Computed values

crystal	space group	case	functional	result
rhombohedral RhCuAl$_4$	R-3m, rhombohedral	-	rMS-RPBEl	density of states within about 0.2 eV of the Fermi level 0.355 states/eV per atom
YPdCdGe2	I-4m2	-	DFT (PBEsol)	density of states within about 0.2 eV of the Fermi level 0.223 states/eV per atom; shear modulus (Hill average) 43.98 GPa; Young's modulus (Hill average) 115.5 GPa; elastic constant C11 150.4 GPa; elastic constant C12 72.11 GPa; elastic constant C13 79.00 GPa
cubic Yb$_6$LuScO$_2$	Fm-3m, cubic	-	DFT (PBEsol)	density of states within about 0.2 eV of the Fermi level 1.155 states/eV per atom; shear modulus (Hill average) 30.56 GPa; Young's modulus (Hill average) 77.01 GPa; elastic constant C11 75.45 GPa; elastic constant C12 42.40 GPa; elastic constant C44 46.08 GPa
tetragonal ZnZr$_2$Sn	I4/mmm, tetragonal	on the lattice of MgZr2Sn	r2SCAN-L	density of states within about 0.2 eV of the Fermi level 0.623 states/eV per atom; mean Fermi velocity 4.542 10⁵ m/s
tetragonal V$_3$Te$_2$	I4/mmm, tetragonal	-	HSEsol	density of states within about 0.2 eV of the Fermi level 0.616 states/eV per atom
trigonal ScAu$_2$AgGa$_2$	P-3m1, trigonal	on the lattice of YAu2AgGa2	AM05	density of states within about 0.2 eV of the Fermi level 0.497 states/eV per atom
cubic HfV$_2$	-	on the lattice of TaV2	r2SCAN meta-GGA	density of states within about 0.2 eV of the Fermi level 1.881 states/eV per atom
PbTe2	I4/mcm	+4.5% shear strain between [110] and [001]	r2SCAN meta-GGA	density of states within about 0.2 eV of the Fermi level 0.058 states/eV per atom; energy relative to the unstrained cell 4.196 meV/atom; shear stress 0.894 GPa
orthorhombic Nb$_3$Mo$_3$RuCu	Pmm2, orthorhombic	-	HSEsol	density of states within about 0.2 eV of the Fermi level 0.580 states/eV per atom
CaAlSi	Imma	-	SG4	density of states within about 0.2 eV of the Fermi level 0.376 states/eV per atom
cubic Mg$_4$LaY	F-43m, cubic	-4.5% biaxial strain in the (110) plane	r2SCAN meta-GGA	density of states within about 0.2 eV of the Fermi level 0.859 states/eV per atom; energy relative to the unstrained cell 29.49 meV/atom; mean in-plane stress, positive in tension -4.072 GPa
Bi2Te3-type indium(III) telluride	R-3m, rhombohedral	+4.5% uniaxial strain along [11-20], other dimensions held	r2SCAN+D3(BJ)-ATM+SOC	density of states within about 0.2 eV of the Fermi level 0.259 states/eV per atom
cubic BaSrIn	F-43m, cubic	-	MS-B86bl	density of states within about 0.2 eV of the Fermi level 1.507 states/eV per atom; mean Fermi velocity 1.873 10⁵ m/s
tetragonal La$_4$SnSe$_3$	I4/mmm, tetragonal	+1.6% uniaxial strain along [100], other dimensions held	DFT-LDA	density of states within about 0.2 eV of the Fermi level 0.412 states/eV per atom
Ba3InO	Pm-3m	-	PBEsol+SOC	density of states within about 0.2 eV of the Fermi level 0.903 states/eV per atom
RuAl	P2/m	on the lattice of AgAl	LDA (VWN)	density of states within about 0.2 eV of the Fermi level 0.996 states/eV per atom